First-principles data

Within r2SCAN+rVV10 shifted to the HSE06 gap, triclinic AgAlBrCl3 (P1) is found to have a long-wavelength refractive index of 1.73, an electronic contribution to the dielectric constant of 3.00, a refractive index n (λ = 589 nm) of 1.76, a static electronic birefringence of 0.027, a birefringence (λ = 589 nm) of 0.030 and an Abbe number of 41.
trigonal BiB2O4(OH) (P31) was studied in r2SCAN shifted to the HSE06 gap + SOC, where its long-wavelength refractive index equals 1.99, its electronic contribution to the dielectric constant equals 3.94, its refractive index n (λ = 589 nm) equals 2.04, its static electronic birefringence equals 0.007, its birefringence (λ = 589 nm) equals 0.008 and its Abbe number equals 27.
monoclinic MnV4O12 (C2) was studied in r2SCAN+U shifted to the HSE06 gap, where its long-wavelength refractive index equals 2.20, its electronic contribution to the dielectric constant equals 4.86, its refractive index n (λ = 589 nm) equals 2.32, its static electronic birefringence equals 0.097, its birefringence (λ = 589 nm) equals 0.103 and its Abbe number equals 13.
triclinic CsNaHg2F8 (P-1) was studied in r2SCAN shifted to the HSE06 gap, where its long-wavelength refractive index equals 1.71, its electronic contribution to the dielectric constant equals 2.91, its refractive index n (λ = 589 nm) equals 1.87, its static electronic birefringence equals 0.351, its birefringence (λ = 589 nm) equals 0.609 and its direct absorption onset at α = 1 μm⁻¹ equals 2.37 eV.
Within r2SCAN+U shifted to the HSE06 gap, monoclinic Ag2NiSnF8 (P2/m) is found to have a long-wavelength refractive index of 1.57, an electronic contribution to the dielectric constant of 2.45, a refractive index n (λ = 589 nm) of 1.59, a static electronic birefringence of 0.042, a birefringence (λ = 589 nm) of 0.047 and an Abbe number of 35.
monoclinic V2WBr12 (C2/m) was studied in r2SCAN+U+rVV10 shifted to the HSE06 gap, where its long-wavelength refractive index equals 2.44, its electronic contribution to the dielectric constant equals 5.97, its refractive index n (λ = 589 nm) equals 3.29, its static electronic birefringence equals 0.123, its birefringence (λ = 589 nm) equals 0.363 and its direct absorption onset at α = 1 μm⁻¹ equals 1.86 eV.
Ag2SnSeS2 (Cmc21) was studied in r2SCAN+rVV10 shifted to the HSE06 gap, where its long-wavelength refractive index equals 2.80, its electronic contribution to the dielectric constant equals 7.81, its refractive index n (λ = 589 nm) equals 2.99, its static electronic birefringence equals 0.162, its birefringence (λ = 589 nm) equals 0.221 and its direct absorption onset at α = 1 μm⁻¹ equals 1.07 eV.
monoclinic Ca5MnCl12 (C2/m) was studied in r2SCAN+U+rVV10 shifted to the HSE06 gap, where its long-wavelength refractive index equals 1.69, its electronic contribution to the dielectric constant equals 2.86, its refractive index n (λ = 589 nm) equals 1.71, its static electronic birefringence equals 0.041, its birefringence (λ = 589 nm) equals 0.043 and its Abbe number equals 46.
Within r2SCAN+rVV10 shifted to the HSE06 gap, rhombohedral GdTa6Cl18 (R-3) is found to have a long-wavelength refractive index of 2.32, an electronic contribution to the dielectric constant of 5.39, a refractive index n (λ = 589 nm) of 1.74, a static electronic birefringence of 0.001, a birefringence (λ = 589 nm) of 0.097 and a direct absorption onset at α = 1 μm⁻¹ of 1.84 eV.
Within r2SCAN+U+rVV10 shifted to the HSE06 gap, NaTiSnCl6 (C2/c) is found to have a long-wavelength refractive index of 1.98, an electronic contribution to the dielectric constant of 3.90, a refractive index n (λ = 589 nm) of 2.07, a static electronic birefringence of 0.025, a birefringence (λ = 589 nm) of 0.034 and a direct absorption onset at α = 1 μm⁻¹ of 2.65 eV.
Within r2SCAN+rVV10 shifted to the HSE06 gap, CaBr2·4H2O (P-1) is found to have a long-wavelength refractive index of 1.67, an electronic contribution to the dielectric constant of 2.78, a refractive index n (λ = 589 nm) of 1.69, a static electronic birefringence of 0.049, a birefringence (λ = 589 nm) of 0.053 and an Abbe number of 45.
Within r2SCAN shifted to the HSE06 gap, Ba5Ga6F2 (P-3c1) is found to have a long-wavelength refractive index of 3.68, an electronic contribution to the dielectric constant of 13.6, a refractive index n (λ = 589 nm) of 4.50, a static electronic birefringence of 0.046, a birefringence (λ = 589 nm) of 0.223 and a direct absorption onset at α = 1 μm⁻¹ of 1.23 eV.
Within r2SCAN+rVV10 shifted to the HSE06 gap, rhombohedral Rb4Dy3ScSe8 (R-3m) is found to have a long-wavelength refractive index of 2.30, an electronic contribution to the dielectric constant of 5.31, a refractive index n (λ = 589 nm) of 2.47, a static electronic birefringence of 0.119, a birefringence (λ = 589 nm) of 0.173 and a direct absorption onset at α = 1 μm⁻¹ of 3.15 eV.
monoclinic C12H4Br4O2 (P21/c) was studied in r2SCAN+rVV10 shifted to the HSE06 gap, where its long-wavelength refractive index equals 2.52, its electronic contribution to the dielectric constant equals 6.37, its static electronic birefringence equals 0.984, its birefringence (λ = 589 nm) equals 2.283, its direct absorption onset at α = 1 μm⁻¹ equals 1.65 eV and its calculated onset–gap separation (E_onset − E_gap) equals 0.13 eV.
Within r2SCAN shifted to the HSE06 gap, monoclinic Cm5Tc2O12 (C2/m) is found to have a long-wavelength refractive index of 2.73, an electronic contribution to the dielectric constant of 7.44, a refractive index n (λ = 589 nm) of 2.31, a static electronic birefringence of 0.754, a birefringence (λ = 589 nm) of 0.527 and a direct absorption onset at α = 1 μm⁻¹ of 1.21 eV.
Within r2SCAN shifted to the HSE06 gap, cubic Ra2CePtO6 (Fm-3m) is found to have a long-wavelength refractive index of 2.31, an electronic contribution to the dielectric constant of 5.34, a refractive index n (λ = 589 nm) of 2.43, an Abbe number of 13, a direct absorption onset at α = 1 μm⁻¹ of 3.31 eV and a calculated onset–gap separation (E_onset − E_gap) of 0.26 eV.